First-principles data

1. CH2 adsorbed on Al-terminated RuAl(100): rev-vdW-DF2 shortest C–Al bond length between adsorbate and surface 2.03 angstrom, r(C–H) within the adsorbate 1.11 angstrom